{"compound": "hexagonal SrPdO₃", "space_group": "P6₃mc", "method": "PBEsol+U", "volume [Å³/atom]": 13.6}